DFT results

When the aqueous cleavage of the Si-Si bond of SiH(OH)-SiH2 in the ring SiH(OH)(SiH2)3 (a cluster model of amorphous silicon) by HF2⁻ (3 further explicit waters, etchant at 1 mol/L, associative path) is calculated with r2SCAN-D4/SMD//B3LYP-D4 (remark: this method missed its lab check; the change with temperature is unreliable), the log10 of the Eyring rate per bond in s⁻¹ (80 °C, 1 mol/L of etchant) is 5.4.